r²SCAN+U run on PbBiFeTiO6 (R3) finished: site magnetic moment (max.) = 3.92 Bohr magnetons, magnetisation μ0M = 0.00 T, min(E_non-FM) − EFM = -11 meV per magnetic atom
r²SCAN+U run on CuPdO2 (I41/amd) finished: site magnetic moment (max.) = 0.63 Bohr magnetons, magnetisation μ0M = 0.00 T, min(E_non-FM) − EFM = -25.7 meV per magnetic atom